[GGA-PBE] TiO₂ [P4₂/nmc], at 8 GPa: calculated electronic band gap = 2.42 eV [expt.: TiO2 (phase not stated) at ambient pressure: band gap 3.2 eV (pure)]
[r2SCAN meta-GGA] Mg4Ir10CoNiB4 [P4/m], -2.4% biaxial strain in the (001) plane: net magnetization = 0.21 μB/atom
[MACE-MPA-0+D3(BJ) (machine-learned potential)] ordered GaTe₀.₂₅Se₀.₅S₀.₂₅ [P3m1]: ΔE_f = -0.53 eV atom⁻¹
[GGA-PBEsol] Ni₃SeO₆ [R3]: net magnetization = 0.20 μB/atom
[GGA-PBE] MoSSe, atomically thin sheet, +0.75% uniaxial strain in its plane, at right angles to a shortest lattice vector (remark: doubtful): ionization energy = 5.98 eV
[GFN1-xTB (tight binding)] InAl₅P₆ [P3m1] (remark: without LO-TO splitting): highest optical phonon frequency at Γ = 407 cm-1
[MS2] Ta₂Zr₂CN₃ [P4/mmm], at 8 GPa: density of electronic states g(E) within roughly 0.2 eV on either side of the Fermi level = 0.349 states/eV per atom
[LDA (VWN)+U] NaCrO₂ [C2/m]: maximum spin magnetic moment on a single atom = 2.641 Bohr magnetons